{"compound": "ordered SnGe0.5Si1.5N4", "space_group": "No. 6", "method": "SevenNet-l3i5 (machine-learned potential)", "lowest zone-center optical phonon frequency (negative if imaginary) [1/cm]": 79.62}
{"compound": "ZrO2", "space_group": "Pca21", "system": "-1% biaxial strain in the (001) plane", "method": "PET-OMAD-S (machine-learned potential)", "lowest zone-center optical phonon frequency (negative if imaginary) [1/cm]": 114.4}
{"compound": "RbCaInP2", "space_group": "No. 115", "system": "(001) in-plane biaxial strain of +1.2%", "method": "MACE-MPA-0 (machine-learned potential)", "lowest zone-center optical phonon frequency (negative if imaginary) [1/cm]": 25.68}
{"compound": "B2 ruthenium monoaluminide", "system": "(001) in-plane biaxial strain of -1%", "method": "MACE-MPA-0 (machine-learned potential)", "lowest zone-center optical phonon frequency (negative if imaginary) [1/cm]": 295.6}
{"compound": "WSSe", "system": "sheet, +0.8% biaxial strain in its plane", "method": "GFN1-xTB (tight binding)", "lowest zone-center optical phonon frequency (negative if imaginary) [1/cm]": 210.9}
{"compound": "Hf2ZrTiO8", "space_group": "C222", "system": "+1.5% biaxial strain in the (001) plane", "method": "GGA-PBEsol", "lowest zone-center optical phonon frequency (negative if imaginary) [1/cm]": 100.2}
{"compound": "KAuSeO6", "space_group": "No. 149", "method": "GGA-PBE", "lowest zone-center optical phonon frequency (negative if imaginary) [1/cm]": 96.39, "average ε∞": 5.106, "long-wavelength index of refraction (isotropic average)": 2.260}
{"compound": "Al3P2As", "space_group": "No. 156", "method": "LDA", "lowest zone-center optical phonon frequency (negative if imaginary) [1/cm]": 78.22}
{"compound": "TaSiC2", "space_group": "No. 186", "method": "MACE-MPA-0 (machine-learned potential)", "lowest zone-center optical phonon frequency (negative if imaginary) [1/cm]": 52.46}
{"compound": "CuPt-ordered InP0.5As0.5", "system": "(0001) in-plane biaxial strain of -2%", "method": "MACE-MPA-0 (machine-learned potential)", "lowest zone-center optical phonon frequency (negative if imaginary) [1/cm]": 51.13}
{"compound": "RuCuAl12", "space_group": "No. 38", "system": "pressurized to 10 GPa", "method": "PET-OMat-S (machine-learned potential)", "lowest zone-center optical phonon frequency (negative if imaginary) [1/cm]": -25.28}
{"compound": "NiCuAl2", "space_group": "No. 123", "system": "ε_biax = +4.5% in the (001) plane, all other strains zero", "method": "PET-OMAD-S (machine-learned potential)", "lowest zone-center optical phonon frequency (negative if imaginary) [1/cm]": 123.6}